Computed values

crystal  symmetry  method  relative change in magnetic moment per unit volumetric strain, (dM/M)/(dV/V)  bulk modulus of elasticity [GPa]
Sn3Sc2Y3  P63/mcm, No. 193  r²SCAN  3.24  69.7